r²SCAN+rVV10 gives an unsupported 10-cation-layer Hf0.5Zr0.5O2 (-111) slab cleaved from the monoclinic P21/c phase (Hf and Zr in alternate planes, bare) (remark: not checked against measurements) a cation layer 7 effective coordination number (layers numbered from the higher-vacuum-level side) of 6.7, a cation layer 8 effective coordination number (layers numbered from the higher-vacuum-level side) of 6.7, a cation layer 9 effective coordination number (layers numbered from the higher-vacuum-level side) of 6.8 and a cation layer 10 effective coordination number (layers numbered from the higher-vacuum-level side) of 5.8. r²SCAN+rVV10 gives an unsupported 8-cation-layer ZrO2 (-101) slab cleaved from the monoclinic P21/c phase (with 1 × (O added as a peroxide) on each face per 35 Å² cell) (remark: not checked against measurements) a cation layer 7 effective coordination number (layers numbered from the higher-vacuum-level side) of 6.8 and a cation layer 8 effective coordination number (layers numbered from the higher-vacuum-level side) of 5.9.